DFT results

PBEsol run on α-cristobalite SiO2(101) surface with 4.9 single silanol groups per nm², band of the skeletal bend at CH bonded to two C and Ru (mixed with the antisymmetric Ru-C stretch of CH bonded to two C and Ru; the lower in wavenumber of 2 such; 2 modes per cell) at the reacting site before the step O-Ru(C5H5)* + H2O → O-Ru(OH)* + CpH (earlier: RuCp2 binds at O-H and loses Cp as CpH), lateral cell size 1.6 nm² (remark: such values missed their lab check in r2SCAN+rVV10) finished: harmonic vibrational frequency (intensity-weighted average) = 567 1/cm